{"compound": "In4Sn (101) surface", "space_group": "P4/nbm", "system": "9.2-Å-thick slab", "method": "DFT-LDA", "work function [eV]": 4.0}